DFT results

An O atom (bonded to 1 H at 0.97 Å and 2 Ga at 1.91 to 1.98 Å; bonded to the added H; 3.5 Å into the amorphous InGa3Zn2O8 from the interface) at an O vacancy with added 2 H (charge +2; 5.9 Å into the amorphous InGa3Zn2O8 from the interface) in a stack of all-amorphous HfO<sub>2</sub>-on-InGa<sub>3</sub>Zn<sub>2</sub>O<sub>8</sub> stack was studied in HSE06 (remark: one small model of the interface; includes a wider rearrangement of the stack; atoms move off their sites; the passivant doesn't stay bonded at the defect), where its IAO partial charge on O in the ground state equals -0.74 e.
Within HSE06, an O atom (bonded to 1 Al at 1.77 Å, 1 Hf at 2.10 Å and 1 Zr at 2.10 Å; 4.8 Å from the defect's centre; 0.1 Å into the orthorhombic Hf0.5Zr0.5O2 from the interface) at interstitial O (charge -2; 3.4 Å into the amorphous Al2O3 from the interface) in a stack of Hf<sub>0.5</sub>Zr<sub>0.5</sub>O<sub>2</sub> (orthorhombic, (100) orientation) on Al<sub>2</sub>O<sub>3</sub> (amorphous) (remark: one small model of the interface; the alloy is an ordered stand-in; includes a wider rearrangement of the stack; a lower structure may be missing) is found to have an IAO partial charge on O in the ground state of -0.82 e.
An O atom (bonded to 1 H at 0.96 Å, 1 Zn at 2.01 Å and 2 In at 2.21 to 2.46 Å; bonded to the added H; 2.0 Å into the amorphous InGaZnO4 from the interface) at an O vacancy with added H (charge +3; 1.6 Å into the amorphous InGaZnO4 from the interface) in a stack of amorphous Al2O3 on amorphous InGaZnO4 was studied in HSE06 (remark: one small model of the interface; includes a wider rearrangement of the stack; an unsure alignment; atoms move off their sites; the passivant doesn't stay bonded at the defect), where its IAO partial charge on O in the ground state equals -0.85 e.
An O atom (bonded to 1 H at 0.98 Å, 1 Ga at 1.99 Å and 1 In at 2.18 Å; bonded to the added H; 5.4 Å into the amorphous InGaZn4O7 from the interface) at Si on Zn's site with added H (charge +3; 3.7 Å into the amorphous InGaZn4O7 from the interface) in a stack of all-amorphous HfO<sub>2</sub>-on-InGaZn<sub>4</sub>O<sub>7</sub> stack was studied in HSE06 (remark: one small model of the interface; includes a wider rearrangement of the stack), where its IAO partial charge on O in the ground state equals -0.79 e.
An O atom (bonded to 2 Si at 1.68 to 1.70 Å and 1 La at 2.69 Å; 2.9 Å from the defect's centre; 0.2 Å into the amorphous SiO2 from the SiO2/HfO2 interface nearest the channel's upper face) at an O vacancy with added H (charge +3; 2.2 Å into the amorphous HfO2 from the SiO2/HfO2 interface nearest the channel's upper face) in a stack of lanthanum-doped HfO<sub>2</sub>/SiO<sub>2</sub> on (001) silicon was studied in HSE06 (remark: one small model of the interface; includes a wider rearrangement of the stack; atoms move off their sites; the passivant doesn't stay bonded at the defect), where its IAO partial charge on O in the ground state equals -0.89 e.
Within HSE06, an added O atom (bonded to 1 H at 0.97 Å and 1 Si at 1.60 Å with an angle of 120°; 4.8 Å into the amorphous SiO2 from the interface) at a Si dangling bond (backed by three O) with added OH (charge 0; 4.5 Å into the amorphous SiO2 from the interface) in a stack of SiO<sub>2</sub> on strained Si<sub>0.75</sub>Ge<sub>0.25</sub>(110) lattice-matched in plane to Si (remark: one small model of the interface) is found to have an IAO partial charge on O in the ground state of -0.86 e.
Within HSE06, an O atom (bonded to 2 Al at 1.84 to 2.01 Å and 2 In at 2.06 to 2.29 Å; 4.4 Å from the defect's centre; 0.6 Å into the amorphous In3GaZn2O8 from the interface) at an O vacancy (charge +2; 1.2 Å into the amorphous Al2O3 from the interface) in a stack of all-amorphous Al<sub>2</sub>O<sub>3</sub>-on-In<sub>3</sub>GaZn<sub>2</sub>O<sub>8</sub> stack (remark: one small model of the interface; includes a wider rearrangement of the stack) is found to have an IAO partial charge on O in the ground state of -0.85 e.